clean In0.5Ga0.5As(110) with adsorbed AlCl3, not dissociated, surface concentration 0.69E14 cm-2 by HSE06-D3//r²SCAN+rVV10 (remark: the same calculation in r2SCAN+rVV10 missed its lab check; the alloy is an ordered stand-in; counts from the monomer, though the vapour can be largely dimers) → adsorption energy, defined as E(adsorbate/surface) − E(surface) − E(free adsorbate) -2.45 eV
initially bare NiSi(010), in the setting Pnma, whose b is the shortest axis, after adsorbing 3.5 Cl per nm², reaction 1/2 Cl2(g) → Cl(surface), 1.13 nm² cell by RPBE//r²SCAN+rVV10 (remark: not checked against measurements; the starting surface has a lower form) → average ΔE of reaction over the coverage range from zero to the present coverage -1.93 eV, average reaction energy from 0.9 per nm² to this coverage -1.88 eV
wurtzite GaN with Ca on 16.7% of the cation sites and Hf on 16.7% of the cation sites, (0001) film at -2% biaxial strain, one quasi-random Ga32Ca8Hf8N48 cell, single domain by r²SCAN+rVV10 (remark: not checked against measurements) → C11 258 GPa, C12 135 GPa, C13 120 GPa, C33 263 GPa, C44 56 GPa
diamond-cubic germanium, Pt substitutional (Pt_Ge), uncharged by r²SCAN + T-matrix and Boltzmann transport (remark: this method missed its lab check; rough, as its electronic state depends on the k-points) → phononic thermal conductivity at 300 K with 1 × 10¹⁷ defects per cubic centimeter 58.6 W/mK, κ_lat(300 K) at a defect concentration of 1×10¹⁸ cm⁻³ 52.8 W/mK, 300 K lattice thermal conductivity at a defect density of 1E19 cm-3 38.2 W/mK, κ_latt(300 K) at a defect concentration of 1×10²⁰ cm⁻³ 16.8 W/mK, phononic thermal conductivity at 300 K with 1 × 10²¹ defects per cubic centimetre 3.95 W/mK
amorphous In-Zn oxide (In:Zn = 5:1), O atom (neighbours Zn at 2.05 Å (which has 4 O), In at 2.09 Å (6 O), In at 2.09 Å (6 O), In at 2.19 Å (6 O)), defect-free, quenched sample 2 by r²SCAN ΔSCF (remark: not checked against measurements; a learned potential made the glass) → O 1s core-level binding energy shift relative to the O average in the defect-free film 0.07 eV
clean Mo(110), gain peak (mostly the antisymmetric C-H stretch of CH3 bonded to C) in the infrared difference spectrum (after less before, reacting groups only, field normal to the surface, 20 cm-1 line width) of the step EtSH → SEt* + H* (EtSH dissociates at a bond to H), lateral cell size 1.1 nm² by r²SCAN+rVV10 (remark: such values missed their lab check in r2SCAN+rVV10; the product may have lower forms) → harmonic frequency ω 3093 cm⁻¹
surface reaction Al(N(CH3)2)(CH3)2(ads) → Al(CH3)2(ads) + N(CH3)2(ads) on Al-terminated γ-TiAl(110) by harmonic transition-state theory on r²SCAN+rVV10//rev-vdW-DF2 (remark: the same calculation in rev-vdW-DF2 missed its lab check on barriers; the slab's lower magnetic state isn't used; further bonds break past the saddle) → log10(kf/s⁻¹) at 200 °C 5.6, log10(kf/s⁻¹) at 300 °C 7.0, log10(kf/s⁻¹) at 400 °C 8.0, log10 kb (s⁻¹ per site, unit coverages) at 300 °C 9.6, base-10 logarithm of the reactive sticking coefficient at 300 °C 0.0
clean Ru(0001), reaction Ru(dmbd)(CO)3 → C9H9O3Ru* + H* (by C-H scission; Ru(dmbd)(CO)3 = tricarbonyl(2,3-dimethylbutadiene)ruthenium) at a full inhibitor layer of acetylacetone (enol) (bound by Hacac → C5H7O2* + ½ H2; 2.5 per nm²), surface cell area 1.57 nm², p = 10 Pa by transition-state theory on optB88-vdW//r²SCAN+rVV10 (remark: not checked against measurements; a product has no bond to the surface, and might desorb; an unconfirmed saddle; its electronic state is in doubt; with estimated vibrations) → log10(k_rev/s⁻¹) at 250 °C 5.8
clean RuAl(110), C atom (bonded to 2 H and 2 C) of intact adsorbed EtCOOH, adsorbed at an areal density of 1.00/nm² by r²SCAN on r²SCAN+rVV10 geometries → net Bader charge of the carbon atom in the ground state 0.04 e, C Bader charge (core-hole state, incl. hole charge) -1.06 e, adsorbate Bader electron gain in the core-hole state (overstates charge transfer) 0.52
the gas-phase dissociative electron attachment e⁻ + BCl2(NCO) → BCl2⁻ + NCO by CCSD(T)//ωB97X-D3(BJ) (remark: not checked against measurements) → thermochemical onset at 0 K 4.24 eV
substrate-free HfO2 film 5 cation layers thick, cut parallel to the (211) plane of the antipolar Pbca crystal, hkl for a 10.0 × 5.2 × 5.0 Å cell, ε_biax = -1.5%, bare by LDA on r²SCAN+rVV10 geometries (remark: not checked against measurements) → specific surface energy (mean of both faces, relative to the equally strained crystal) 1.48 J/m^2, energy with respect to strain-free monoclinic bulk (P21/c) 430.0 meV per cation, total energy of the uncleaved crystal at matching strain relative to that of undeformed monoclinic bulk (space group P21/c) 29.9 meV per cation, absolute vacuum-level difference between the two surfaces 0.00 eV
isolated neutral Sb–Ta atom pair, lowest electronic state found, unrestricted calculation by scalar-relativistic ωB97M-V (remark: unlike r2SCAN's) → net unpaired electron count at an internuclear distance of 1.1 Å 0.00, net unpaired electron count at an internuclear distance of 2 Å 0.00, net unpaired electron count at an internuclear distance of 2.2 Å 0.00